compound	system	functional	remark	result
Si0.5Ge0.5(100), with OH on each dimer's Si and H on its Ge, on alternate sides of the row	band of the Si-O stretch of OH bonded to Si (mixed with the bend of OH bonded to Si; motion of the slab's own bonds; the lower in wavenumber of 2 such; 3 modes per cell) at the reacting site before the step O-H* + SiMe3(NMe2) → O-SiMe3* + HNMe2, 1.2 nm² cell	rev-vdW-DF2	not checked against measurements; one random arrangement of the alloy	IR intensity per cell from the dynamic dipole normal to the surface 200 km/mol
*RuOF4 → *RuOF3 + *F on Ru(0001) predosed with boron to 23.6 atoms nm⁻²	cell cross-section 1.02 nm^2	harmonic transition-state theory on optB88-vdW//rev-vdW-DF2	the same calculation in rev-vdW-DF2 missed its lab check on clean surfaces' barriers; the layer has a lower arrangement that the search missed; the search may have missed a lower arrangement of the layer; may be too fast, as any rise to the separated fragments isn't counted	log10 γ at 300 °C, γ = reaction probability per gas-surface collision 0.0
amorphous multicomponent oxide with In, Ga and Zn cations in a mole ratio of 2:1:3	O atom (bonded to 4 Zn; 3.03 Å from the defect) at an O vacancy (charge 0; the missing O was bonded to 2 In and 2 Zn; nearest metals Zn at 1.4 Å, In at 1.8 Å, Zn at 1.9 Å, In at 2.5 Å and In at 3.5 Å)	r²SCAN	such values missed their lab check; a learned potential made the glass; the sign means little, as η is near 1	C_Q(¹⁷O) 1.08 MHz; asymmetry ηQ of the quadrupole coupling tensor 0.99
outward diffusion of Cl at the Al-terminated Al3Ta(110) surface	1.4 Cl atoms/nm², from its most stable site 2.15 to 5 Å deep to that on the surface	RPBE on rescaled rev-vdW-DF2 geometries	not checked against measurements; metastable, as a structure with a displaced host atom lies over 1 eV lower; the saddle leads to a state with a displaced host atom; not the effective barrier, as the route passes a lower minimum that would trap the atom	energy of the saddle point relative to the starting site, without zero-point energy 0.11 eV